Computed values

P/Pt(111) (single adatom); RPBE (remark: not checked against measurements); adsorption energy from the free atom (negative if bound): -5.208 eV
bare Ta(110), O atom (bonded to C, and to 3 Ta of the surface; one of 4 alike) of intact adsorbed Mo(CO)6, coverage 0.81 per nm²; RPBE ΔSCF on r²SCAN+rVV10 geometries (remark: its lab check passed, but had no case like this); core-level O 1s binding energy (from the Fermi level, calibrated to one measured line): 532.21 eV